Calculations on a free-standing 1.11 nm thick (001) film of NiSi (space group Pnma) (16 atomic layers, both faces Si-terminated and cut 0.59 Å above the next Ni layer, with 5.9 F atoms/nm² adsorbed in an ordered layer on the top face) with r2SCAN meta-GGA (remark: this method missed its lab check on elements' work functions) yield a work function Φ averaged over both faces of 5.11 eV. Calculations on Ir(100) + 20.4 O/nm² (adsorbed on the bare surface) (1.18 nm² cell) with rev-vdW-DF2//r²SCAN+rVV10 (remark: a rebuilt layer, which a real surface needn't reach; r2SCAN+rVV10 missed its lab check on level shifts; r2SCAN+rVV10's magnetism here may be an artefact; this coverage is unstable against its neighbours, or a lower structure was missed) yield an electron work function of 6.88 eV and a Φ(modified) − Φ(unmodified) of 1.08 eV. With RPBE//r²SCAN+rVV10, we obtain for Au(100) + 0.7 F/nm² (adsorbed on the bare surface) (1.34 nm² cell) (remark: r2SCAN+rVV10 missed its lab check on level shifts) an electron work function of 5.12 eV and a Φ(modified) − Φ(unmodified) of 0.27 eV. With RPBE//r²SCAN+rVV10, we obtain for initially bare Rh(100), after adsorbing 13.9 Br per nm² (1.15 nm² cell) (remark: a rebuilt layer, which a real surface needn't reach; its electronic state is in doubt; r2SCAN+rVV10 missed its lab check on level shifts) an electron work function of 5.31 eV and a Φ(modified) − Φ(unmodified) of 0.39 eV. With RPBE on rescaled r²SCAN geometries, we obtain for a freestanding 0.68-nm-thick (112)-oriented thin film of NbAs (space group I41md) (6 atomic layers, unlike faces with the top one Nb-terminated, with 3.2 N atoms/nm² adsorbed in an ordered layer on the top face) (remark: this method missed its lab check on elements' work functions) a work function Φ averaged over both faces of 4.52 eV. With r2SCAN meta-GGA, we obtain for a freestanding 0.66-nm-thick (100)-oriented thin film of TaN (space group Fm-3m) (3 atomic layers) (remark: this method missed its lab check on elements' work functions) a Φ of 3.32 eV. Calculations on Ru(10-10) + 13.1 S/nm² (adsorbed on the bare surface) (0.92 nm² cell) with RPBE//r²SCAN+rVV10 (remark: a rebuilt layer, which a real surface needn't reach; r2SCAN+rVV10 missed its lab check on level shifts; r2SCAN+rVV10's magnetism here may be an artefact) yield an electron work function of 5.13 eV and a Φ(modified) − Φ(unmodified) of 0.56 eV. With r²SCAN+rVV10, we obtain for initially bare CoSi2(111), ending in a Si-Co-Si trilayer, after adsorbing 12.8 S per nm² (1.10 nm² cell) (remark: a rebuilt layer, which a real surface needn't reach) an electron work function of 5.54 eV and a Φ(modified) − Φ(unmodified) of 0.21 eV. With r2SCAN meta-GGA, we obtain for a freestanding 2.4-nm-thick (0001)-oriented thin film of TaSi2 (space group P6222) (11 atomic layers) (remark: this method missed its lab check on elements' work functions) a Φ of 4.19 eV. Calculations on an adlayer of Me-amd on Al/Cu-terminated θ-CuAl2(101) (1.41 nm² cell, Me-amd: N,N'-dimethylacetamidinate) with rev-vdW-DF2 (remark: the surface itself rearranges) yield an eΦ at an adsorbate coverage of 2.1 per nm² of 2.49 eV, an average QTAIM (Bader) charge per adsorbate at 2.1 nm⁻² of -0.98 e and an eΦ at an adsorbate coverage of 2.8 per nm² of 2.14 eV. Calculations on a freestanding 0.69-nm-thick (100)-oriented thin film of Ni (space group Fm-3m) (4 atomic layers) with DFT (PBEsol) (remark: this method missed its lab check on elements' work functions) yield a Φ of 5.04 eV. Calculations on an adlayer of NiCp on Al-terminated NiAl(100) (1.49 nm² cell) with rev-vdW-DF2 (remark: a forced packing, past saturation) yield an eΦ at an adsorbate coverage of 5.4 per nm² of 4.50 eV and an average QTAIM (Bader) charge per adsorbate at 5.4 nm⁻² of -1.30 e.